film of Fd$\bar{3}$m Si(110) on P6$_3$/mmc YSF(10$\bar{1}$0); r2SCAN+rVV10; ideal work of separation: 0.802 J/m^2; shortest interatomic distance across the interface: 1.83 Å; dipole-induced potential shift at the interface: 1.04 eV
Ta2Ni9Be [P4/mmm]; r2SCAN; ΔH$_f$: -0.28 eV/atom
Rh$_2$Si/InAs(110); r2SCAN; interface energy: 0.983 J/m^2
Fm$\bar{3}$m K$_2$O(110) deposited on F$\bar{4}$3m HfPdSn(110); r2SCAN+rVV10 with HSE06 band edges; barrier height for holes going from K$_2$O to HfPdSn: -3.20 eV; barrier height for electrons going from HfPdSn to K$_2$O: -0.568 eV
Fm$\bar{3}$m PbS(100) deposited on R$\bar{3}$m KHoS$_2$(10$\bar{1}$4); r2SCAN+rVV10 with HSE06 band edges (remark: 4f levels left out); barrier height for holes going from PbS to KHoS$_2$: 1.38 eV; barrier height for electrons going from KHoS$_2$ to PbS: -1.36 eV
P4$_1$2$_1$2 SiO$_2$(101) deposited on Pnma NdBO$_3$(100), lattice match 2; r2SCAN+rVV10 with HSE06 band edges (remark: 4f levels left out); barrier height for holes going from SiO$_2$ to NdBO$_3$: -1.22 eV; barrier height for electrons going from NdBO$_3$ to SiO$_2$: -0.0856 eV
film of I4$_1$/amd WB(001) on Cmc2$_1$ Cs$_2$S$_3$(010); r2SCAN+rVV10; shortest interatomic distance across the interface: 2.56 Å; dipole-induced potential shift at the interface: 2.33 eV
Pn$\bar{3}$m SiC$_2$N$_4$(100) deposited on I$\bar{4}$ BAsO$_4$(100); r2SCAN+rVV10 with HSE06 band edges; barrier height for holes going from SiC$_2$N$_4$ to BAsO$_4$: 2.53 eV; barrier height for electrons going from BAsO$_4$ to SiC$_2$N$_4$: 1.35 eV
In$_{0.0625}$Al$_{0.8125}$Ga$_{0.125}$As$_{0.9375}$Sb$_{0.0625}$/GaAs (substrate: GaAs(001)); HSE06 + SOC; barrier height for electrons going from In$_{0.0625}$Al$_{0.8125}$Ga$_{0.125}$As$_{0.9375}$Sb$_{0.0625}$ to GaAs: -0.157 eV; barrier height for holes going from In$_{0.0625}$Al$_{0.8125}$Ga$_{0.125}$As$_{0.9375}$Sb$_{0.0625}$ to GaAs: -0.309 eV; calculated bandgap of In$_{0.0625}$Al$_{0.8125}$Ga$_{0.125}$As$_{0.9375}$Sb$_{0.0625}$: 1.77 eV; calculated bandgap of GaAs: 1.30 eV
film of Cmcm ZrSi$_2$(021) on Fm$\bar{3}$m Al(111); r2SCAN+rVV10; ideal work of separation: 2.07 J/m^2; shortest interatomic distance across the interface: 2.41 Å; contact potential across the interface: 0.772 eV
P-6m2 WN(0001) on Cmcm ZrSi2(021); r2SCAN+rVV10; ideal work of separation: 4.74 J/m^2; shortest interatomic distance across the interface: 2.38 Å; contact potential across the interface: 0.476 eV
film of I4/mmm Rb$_2$HgO$_2$(110) on Fd$\bar{3}$m Si(110), lattice match 4; r2SCAN+rVV10; ideal work of separation: 1.83 J/m^2; shortest interatomic distance across the interface: 1.60 Å; dipole-induced potential shift at the interface: -2.93 eV
Im-3m Ta(100) on Pnma SrGd2O4(001); r2SCAN+rVV10 (remark: this method failed a lab check: work of separation); ideal work of separation: 2.06 J/m^2
film of R$\bar{3}$m NaN$_3$(01$\bar{1}$2) on Fd$\bar{3}$m Si(100); r2SCAN+rVV10; ideal work of separation: 0.554 J/m^2; shortest interatomic distance across the interface: 1.93 Å; dipole-induced potential shift at the interface: -2.38 eV
P6/mmm TaB$_2$(0001)/R$\bar{3}$m Sr$_2$NI(0001) stack; r2SCAN+rVV10 with HSE06 band edges (remark: this method failed a lab check: a barrier's change between two metals on one substrate); n-type SBH: 0.807 eV; p-type SBH: 1.99 eV
film of Fd$\bar{3}$m C(110) on P4$_2$/mnm FeGa$_3$(101); r2SCAN+rVV10; shortest interatomic distance across the interface: 1.96 Å
P63/mmc Hf(10-11) on I-42d CdSnAs2(110); r2SCAN+rVV10 (remark: this method failed a lab check: work of separation); ideal work of separation: 2.57 J/m^2
TiAl(101) bonded to tetragonal zirconia-type ZrO$_2$(101); r2SCAN+rVV10 with HSE06 band edges; n-type SBH: 1.33 eV
In0.25Al0.75As0.625P0.375/GaAs on GaAs(001); HSE06 + SOC; barrier height for electrons going from In$_{0.25}$Al$_{0.75}$As$_{0.625}$P$_{0.375}$ to GaAs: -0.147 eV; barrier height for holes going from In$_{0.25}$Al$_{0.75}$As$_{0.625}$P$_{0.375}$ to GaAs: -0.522 eV; calculated bandgap of In$_{0.25}$Al$_{0.75}$As$_{0.625}$P$_{0.375}$: 1.97 eV; calculated bandgap of GaAs: 1.30 eV
Im$\bar{3}$m Mo(110)/Pm$\bar{3}$m KHgF$_3$(110) stack; r2SCAN+rVV10 with HSE06 band edges (remark: this method failed a lab check: a barrier's change between two metals on one substrate); n-type SBH: -0.109 eV; p-type SBH: 2.28 eV
Fm-3m Pt(111) on R-3c LaAlO3(0001); r2SCAN+rVV10; shortest interatomic distance across the interface: 2.09 Å; dipole-induced potential shift at the interface: 1.57 eV
R-3 TiNb3O6(11-20) on C2/c BiVO4(11-1); r2SCAN+rVV10 with HSE06 band edges; barrier height for holes going from TiNb$_3$O$_6$ to BiVO$_4$: 1.75 eV; barrier height for electrons going from BiVO$_4$ to TiNb$_3$O$_6$: -0.0395 eV
Fm$\bar{3}$m Al(100)/P$\bar{3}$m1 Nd$_2$O$_2$Se(01$\bar{1}$1) stack; r2SCAN+rVV10 with HSE06 band edges (remark: this method failed a lab check: a barrier's change between two metals on one substrate; 4f levels left out); n-type SBH: 0.761 eV; p-type SBH: 2.22 eV
Li2AcPd3 [P6/mmm]; r2SCAN; modulus of rigidity: 29 GPa; Young's modulus: 78 GPa